First-principles data

Formula & Symmetry & System & Functional & Result \\
\hline
Cd3SSeTe & #44 & - & optB88-vdW & directionally averaged hole effective mass (harmonic mean) 0.160 m_e \\
TaNbO5 & P2/m & -1.2% biaxial strain in the (001) plane & r2SCAN & maximum distance from O to its first-shell neighbors 1.919 Å; lattice strain Δd/d$_0$ of the (001) planes 0.942 % \\
ordered W$_{0.5}$Mo$_{0.5}$S$_2$ & - & isolated sheet & HSEsol & electron affinity 4.10 eV \\
Ti$_4$MoC$_5$ & R$\bar{3}$m & +1.5% uniaxial strain along [0001] & SCAN & average DOS within approximately ±0.2 eV of the Fermi level 0.212 states/eV per atom \\